We ran r²SCAN + dilute-defect thermodynamics on Ta_Al antisite paired with an Al interstitial in tetragonal Al3Ta intermetallic [No. 139] (most stable of the geometries considered, tetragonal D0_22 (tI8) lattice) (remark: not checked against measurements) and found that its effective formation energy at 300 °C in the stoichiometric crystal is 5.46 eV and its E_f^eff (300 °C, 0.2 at.% excess Ta) is 4.40 eV.